Calculated properties

ordered Mg0.625Hg0.375 [P6_3/mcm]; PET-MAD corrected by r2SCAN; volumetric latent heat ρL_f (with ρ of the cold crystal) 0.73 kJ/cm³
CsCl-type CuBe; PET-MAD corrected by r2SCAN; volumetric latent heat ρL_f (with ρ of the cold crystal) 2.94 kJ/cm³
Zr5SiSb3 [P6_3/mcm]; PET-MAD corrected by r2SCAN; volumetric latent heat ρL_f (with ρ of the cold crystal) 2.67 kJ/cm³
Zr5CuSb3 [P63/mcm]; PET-MAD corrected by r2SCAN; volumetric latent heat ρL_f (with ρ of the cold crystal) 2.69 kJ/cm³
Zr2Cu6P5 [R-3m]; PET-MAD corrected by r2SCAN; volumetric latent heat ρL_f (with ρ of the cold crystal) 2.30 kJ/cm³